Calculated properties

titanium carbide (TiC) [Fm3̄m], S trapped at a vacancy of Ti / PBEsol on rescaled r2SCAN geometries (remark: not checked against measurements; the lowest interstitial has a host atom off its site, which may take a high barrier to reach; in the undisturbed crystal it would dissolve less, bind to vacancies much more strongly and perhaps move faster; the lone vacancy reconstructs, with host C displaced off the lattice sites) / log10 of the vacancy concentration per host atom required to trap 50% of the S at 100 °C -44.1 / log10 of the vacancy concentration per host atom required to trap 50% of the S at 400 °C -24.1 / log10 of the vacancy concentration per host atom required to trap 50% of the S at 800 °C -14.8
titanium aluminum nitride (TiAlN₂) [I4₁/amd], S trapped at a vacancy of Ti / PBEsol on rescaled r2SCAN geometries (remark: not checked against measurements; the small cell strains the interstitial, raising its energy; the lone vacancy reconstructs, with one Al atom moved from its own site to a site of Ti) / log10 of the vacancy concentration per host atom required to trap 50% of the S at 100 °C -22.8 / log10 of the vacancy concentration per host atom required to trap 50% of the S at 400 °C -12.6 / log10 of the vacancy concentration per host atom required to trap 50% of the S at 800 °C -7.8
Nb-Al compound NbAl₃ [I4/mmm], S trapped at a vacancy of Al, the lowest of the inequivalent Al sites / DFT-r2SCAN (remark: not checked against measurements) / log10 of the vacancy concentration per host atom required to trap 50% of the S at 100 °C -61.5 / log10 of the vacancy concentration per host atom required to trap 50% of the S at 400 °C -34.6 / log10 of the vacancy concentration per host atom required to trap 50% of the S at 800 °C -22.1
molybdenum silicide (Mo₃Si) [Pm3̄n], S trapped at a vacancy of Si / RPBE on rescaled r2SCAN geometries (remark: not checked against measurements) / log10 of the vacancy concentration per host atom required to trap 50% of the S at 100 °C -85.2 / log10 of the vacancy concentration per host atom required to trap 50% of the S at 400 °C -47.3 / log10 of the vacancy concentration per host atom required to trap 50% of the S at 800 °C -29.7